First-principles data

1. chalcopyrite cadmium germanium arsenide: PET-OMAD-S (machine-learned potential) lowest zone-center optical phonon frequency (negative if imaginary) 38.27 1/cm
2. ZnS (space group P3m1), -1.5% biaxial strain in the (10-10) plane, other dimensions held: HSE06 lowest zone-center optical phonon frequency (negative if imaginary) 32.84 1/cm